First-principles data

crystal & space group & case & theory & remark & result \\
\hline
Zr (zirconium) & No. 194 & vacancy-assisted Pt migration, substituting for Zr, as a complex with a vacant Zr site & r2SCAN meta-GGA & - & μ(Pt) in the lowest-energy state 0.01 μ_B; relaxation volume Ω$_{rel}$ of the lowest-energy state -24.5 Å³; d$_{min}$(Pt-Zr) in the lowest-energy configuration 2.91 angstrom \\
GaAs (gallium arsenide) & - & Zn hopping between interstitial positions, path: the lowest for long-range travel, charge 0 & r2SCAN meta-GGA & a rival form or path lies close; this method missed its lab check & activation energy for migration under hydrostatic strain, volume change -1.5% 1.253 eV; activation energy for migration under hydrostatic strain, volume change +1.5% 1.244 eV; lowest migration barrier over all orientations under -2% biaxial strain in the (001) plane 1.130 eV; lowest migration barrier over all orientations under +2% biaxial strain in the (001) plane 1.166 eV; migration energy at -1% strain under uniaxial stress along [110], most favorable orientation 1.223 eV; migration energy at +1% strain under uniaxial stress along [110], most favorable orientation 1.224 eV \\